{"compound": "tungsten thermal ALD on the W(110) surface by alternating WCl₆ and Si₂H₆ pulses", "system": "doses: 10 Pa for 2 s then 100 Pa for 10 s, with 5 s purges", "method": "a mean-field microkinetic model on optB88-vdW//rev-vdW-DF2 (worse than guessing on published processes)", "remark": "this model missed its lab check; some by-products' volatility is assumed; no growth of W; that may be false, as this functional puts deposition too far uphill; the outcome rests on a by-product's vapour pressure, which is very unsure", "net per-cycle W growth at 100 °C [atoms/nm²]": 0.00}